* SiCl(CH3)2 adsorbed on W(110): optB88-vdW//rev-vdW-DF2 (remark: the same calculation in rev-vdW-DF2 missed its lab check; some starts fell apart, so it may be short-lived) formation energy (against CH4(g), SiH4(g), HCl(g) and H2(g)) -2.00 eV
* isolated system of one neutral niobium atom and one neutral tellurium atom, lowest electronic state found, head-on collision, vs. center-of-mass energy: scalar-relativistic CCSD(T) (remark: not checked against measurements) distance of closest approach (at 1000 eV) 0.706 Å, distance of closest approach (at 3000 eV) 0.504 Å
* gaseous W(CO)(N2), name: carbonyl(dinitrogen)tungsten: PBE0-D3(BJ)//ωB97X-D3(BJ) (remark: not checked against measurements; a ground state's spin is unsure) vertical ionization energy 6.93 eV, adiabatic ionization energy 6.82 eV, adiabatic electron affinity 1.55 eV
* B in-diffusion at Si-terminated CoSi$_2$(111), B areal density 2.0 nm⁻², initial state: most stable surface site, final state: most stable subsurface site no deeper than 2.58 Å: rev-vdW-DF2 + harmonic transition-state theory (remark: not checked against measurements; the thin clean slab is slightly more stable with its upper planes slid) log10 of the rate constant in s⁻¹ (200 °C) -1.7, log10 of the rate constant in s⁻¹ (300 °C) 0.8, log10 of the rate constant in s⁻¹ (400 °C) 2.6
* Mg$_3$Au (P-3c1, #165), at the r2SCAN equilibrium geometry: DFT-r2SCAN product ρλ of resistivity and mean free path (constant mean free path, along a) 14.9 ×10⁻¹⁶ Ω m², product ρλ of resistivity and mean free path (constant mean free path, along c) 20.3 ×10⁻¹⁶ Ω m², product ρλ of resistivity and mean free path (constant mean free path, from the conductivity's mean over directions) 16.3 ×10⁻¹⁶ Ω m²
* W substituting for Ti at the (011) twin boundary in C54 TiSi2, 0.88 solute atoms per nm², with a the shortest axis and c the longest: LAK + Landauer transport (remark: the same calculation in r2SCAN missed its lab check on pure metals' clean boundaries; the solute hardly binds there; the solute's site lies off the boundary plane; may not be converged) specific resistance added to the clean boundary's 0.136 fΩ m², specific resistance 0.950 fΩ m², mean electron reflection probability 36.9 %, Landauer conductance per area 0.3884 ×10¹⁵ S/m²
* amorphous In-Ga-Zn oxide (In:Ga:Zn = 1:1:4), Zn atom (bonded to 5 O; 2.46 Å from the defect) at interstitial H (charge -1; as H on metal; nearest metals Ga at 1.6 Å, In at 2.2 Å, Zn at 2.5 Å, In at 3.4 Å and Ga at 3.5 Å): HSE06 on r2SCAN geometries (remark: such values missed their lab check; a learned potential made the glass; usually not the lowest form at this charge; includes a lasting rearrangement of the glass) quadrupole coupling C_Q of ⁶⁷Zn -15.3 MHz
* the gas-phase reaction WI5 → WI4 + I: PBE0-D3(BJ) W-I distance to the leaving ligand in the reactant 2.655 Å, total Wiberg-Mayer bond order to the leaving ligand 0.98, relaxed force constant of the bond that breaks 134 N/m, Bader charge on the leaving ligand in the reactant -0.32 e, electronic dissociation energy to unrelaxed fragments 215 kJ/mol
* ferroelectric Pca2_1 Hf$_{0.5}$Zr$_{0.5}$O$_2$(001) film sandwiched between Mo(110) electrodes under short-circuit conditions, 8 cation planes thick, ordered alloy, bcc Mo strained to fit the film, abrupt single-domain model, polarization counted from cubic fluorite, with 1 O added for each outermost cation at its top interface, polarized toward the top interface: RPBE on r2SCAN+rVV10 geometries (remark: not checked against measurements; includes any change in the interface's reconstruction) energy change from the stoichiometric interface (relative to O2 at 0 K, uncorrected) -3.38 eV per O added
* scandium and tantalum co-doped ZrO$_2$, antipolar orthorhombic phase (Pbca), at 12.5% and 12.5% of cation sites, respectively, unstressed, disorder represented by a single Zr$_{24}$Sc$_4$Ta$_4$O$_{64}$ quasirandom cell: r2SCAN+rVV10 (remark: not checked against measurements) shortest edge of the pseudocubic cell 4.999 Å, middle edge of the pseudocubic cell 5.057 Å, longest edge of the pseudocubic cell 5.227 Å
* O-deficient site (V_O) with 2 F added, close to the a-HfO$_2$/a-InGa$_3$Zn$_2$O$_8$ interface, 5.8 Å into the a-HfO$_2$ from interface 1: DFT-HSE06 (remark: one site in one model; a lower structure may be missing; not checked against measurements) passivation reaction energy (negative if exothermic) exchanging atoms with F2 molecules (Fermi level at mid-gap of amorphous InGa3Zn2O8) -4.52 eV, passivation reaction energy (negative if exothermic) from 2 HF, releasing H2 (Fermi level at mid-gap of amorphous InGa3Zn2O8) 1.29 eV
* dissociation of adsorbed CH$_2$C(CH)O into adsorbed CH$_2$C(C)O and H on Ru(0001): r2SCAN+rVV10//rev-vdW-DF2 (remark: not checked against measurements) reaction energy (each species adsorbed separately) -0.33 eV